DFT results

formula	system	theory	remark	adsorption energy before reaction (negative if bound) [eV]	reaction energy (from the separated reactants to the separated products) [eV]	reaction energy (from the separated reactants to the separated products, at the best site found) [eV]	reaction energy (from the separated reactants to the adsorbed products, before desorption) [eV]	desorption energy of the gaseous product [eV]
β-Si3N4(0001) terminated with 6.0 NH2 and 6.0 NH groups per nm²	reaction N-H* + W(NtBu)2(NMe2)2 → N-W(NtBu)2(NMe2)* + HNMe2 (first ligand exchange), A = 1.50 nm² per surface cell	r2SCAN+rVV10	not checked against measurements	-0.83	-0.61	-0.69	-0.62	0.02